HSE06 hybrid DFT gives a neutral vacant polonium site (VPo) (site 1 of 3) in Rb2Po3 (Cc) (30-atom host supercell, Rb-rich regime) (remark: doubtful: it includes the strain energy of another functional's geometry) a formation energy of -0.29 eV.
DFT (PBEsol) predicts that a neutral H vacancy in BaGaGeH (P3m1) (36-atom cell, from the pure elements) has a formation energy of 0.57 eV.
SevenNet-l3i5 (machine-learned potential) predicts that a neutral Rh vacancy in RuRhAl2 (Fm-3m) (32-atom cell, from the pure elements) has a formation energy of 2.37 eV.
HSE06 hybrid DFT gives a neutral vacant copper site (VCu) in Pt2CuGa (I4/mmm) (32-atom supercell, referenced to the pure elements) (remark: doubtful: it includes the strain energy of another functional's geometry) a formation energy of 0.81 eV.
OFR2 predicts that a neutral iridium-on-lanthanum antisite defect (IrLa) in LaIrAl6 (P4/mmm) (32-atom supercell, referenced to the pure elements) (remark: doubtful: it includes the strain energy of another functional's geometry) has a formation energy of 4.68 eV.
r2SCAN+SOC gives a neutral Ba-on-Y antisite in BaYZn2Ge2 (P63/mmc) (36-atom cell, from the pure elements) (remark: doubtful: it includes the strain energy of another functional's geometry) a formation energy of 1.26 eV.
HSE06 hybrid DFT predicts that a neutral Au vacancy (site 3 of 3) in Au8Al (C2/m) (27-atom cell, Au-rich) (remark: doubtful: it includes the strain energy of another functional's geometry) has a formation energy of 0.18 eV.
DFT (PBEsol) predicts that a neutral rhodium-on-tungsten antisite defect (RhW) (site 2 of 2) in WIr2Rh (Amm2) (32-atom supercell, referenced to the pure elements) has a formation energy of 1.72 eV.
PET-OMat-S (machine-learned potential) predicts that a neutral vacant barium site (VBa) in BaNi3Zn2 (P6/mmm) (36-atom supercell, referenced to the pure elements) has a formation energy of 1.14 eV.
SOGGA gives a neutral Br vacancy (site 1 of 2) in Cs4HBr3 (Cmmm) (32-atom cell, from the pure elements) (remark: doubtful: it includes the strain energy of another functional's geometry) a formation energy of 3.96 eV.
HSE06 hybrid DFT predicts that a neutral vacant tellurium site (VTe) (next to 4 Ag and 2 Bi) in Ag3BiTe4 (C2/m) (24-atom supercell, referenced to the pure elements) (remark: doubtful: it includes the strain energy of another functional's geometry) has a formation energy of 0.58 eV.
r2SCAN meta-GGA predicts that a neutral titanium-on-aluminum antisite defect (TiAl) in TiAlTa2C4 (P2/m) (32-atom supercell, referenced to the pure elements) (remark: doubtful) has a formation energy of -2.76 eV.
PET-OMAD-S (machine-learned potential) gives a neutral Al vacancy (next to 8 Al and 4 W) in W2RhAl5 (P4/mmm) (32-atom cell, from the pure elements) a formation energy of 1.98 eV.
r2SCAN meta-GGA predicts that a neutral vacant zirconium site (VZr) (site 3 of 3) in Zr5TiZn6 (Cmmm) (36-atom supercell, referenced to the pure elements) has a formation energy of 2.18 eV.
r2SCAN meta-GGA predicts that a neutral vacant palladium site (VPd) (next to 11 Cu and 1 Pd) in Pd3Cu13 (Amm2) (32-atom host supercell, Pd-rich regime) has a formation energy of 1.69 eV.
r2SCAN meta-GGA gives a neutral titanium-on-rhodium antisite defect (TiRh) in TiRhCu4 (F-43m) (24-atom supercell, referenced to the pure elements) a formation energy of 0.81 eV.
DFT (PBEsol) gives a neutral palladium-on-silver antisite defect (PdAg) (site 2 of 2) in PdAg3 (Pmmn) (32-atom host supercell, Pd-rich regime) a formation energy of -0.04 eV.
HSE06 hybrid DFT predicts that a neutral vacant cadmium site (VCd) in LaPdCd (P31m) (27-atom supercell, referenced to the pure elements) (remark: doubtful: it includes the strain energy of another functional's geometry) has a formation energy of 1.53 eV.
HSE06 hybrid DFT gives a neutral Au-on-Pt antisite (site 1 of 3) in Pt5AuZn2 (Pbam) (32-atom cell, from the pure elements) (remark: doubtful: it includes the strain energy of another functional's geometry) a formation energy of 0.28 eV.
DFT (PBEsol) predicts that a neutral zirconium-on-hafnium antisite defect (ZrHf) in HfZrO2Se2 (Pmm2) (24-atom supercell, referenced to the pure elements) (remark: doubtful) has a formation energy of 0.14 eV.
r2SCAN meta-GGA gives the neutral indium self-interstitial (In_i) in InCrGaF6 (C2) (27-atom supercell, referenced to the pure elements) a formation energy of 0.86 eV.
DFT (PBEsol) predicts that a neutral hydrogen interstitial (H_i) in WSi2C3 (P3m1) (24-atom supercell, referenced to the pure elements) has a formation energy of 0.01 eV.
MS-PBEl predicts that a neutral Cu vacancy in Y2NiCuC (P4/mmm) (30-atom cell, from the pure elements) (remark: doubtful: it includes the strain energy of another functional's geometry) has a formation energy of 0.46 eV.
r2SCAN meta-GGA gives a neutral vacant rhodium site (VRh) in YbRh2Si2 (I4/mmm) (25-atom supercell, referenced to the pure elements) a formation energy of 3.09 eV.
r2SCAN+SOC predicts that a neutral Ti-on-Nb antisite (next to 4 Nb, 2 Ta and 2 Ti) in TiTaNb3 (P-1) (30-atom cell, from the pure elements) (remark: doubtful: it includes the strain energy of another functional's geometry) has a formation energy of 0.16 eV.
r2SCAN meta-GGA gives a neutral vacant aluminum site (VAl) (next to 6 Al and 8 Co) in IrCo4Al5 (Cmmm) (40-atom supercell, referenced to the pure elements) (remark: doubtful: it includes the strain energy of another functional's geometry) a formation energy of 3.43 eV.
SevenNet-l3i5 (machine-learned potential) predicts that a neutral vacant palladium site (VPd) in CaPdAlSi2 (I-4m2) (45-atom supercell, referenced to the pure elements) has a formation energy of 1.91 eV.
DFT (PBEsol) predicts that a neutral vacant molybdenum site (VMo) in SrMoF6 (Fm-3m) (32-atom supercell, referenced to the pure elements) has a formation energy of 12.39 eV.
HSE06 hybrid DFT predicts that a neutral boron-on-sulfur antisite defect (BS) (site 3 of 5) in Sr2B2S5 (P1) (36-atom supercell, referenced to the pure elements) has a formation energy of 5.54 eV.
DFT (PBEsol) predicts that a neutral oxygen interstitial (O_i) in Ba4Au3Al (Pmm2) (32-atom supercell, referenced to the pure elements) has a formation energy of -4.83 eV.
MACE-MPA-0 (machine-learned potential) predicts that a neutral oxygen interstitial (O_i) in Nb2Pd9Zn (P4/mmm) (24-atom supercell, referenced to the pure elements) has a formation energy of -0.45 eV.
PET-OMAD-S (machine-learned potential) gives a neutral Ba vacancy in hcp Ba (P63/mmc) (36-atom cell, from the pure elements) a formation energy of 0.86 eV.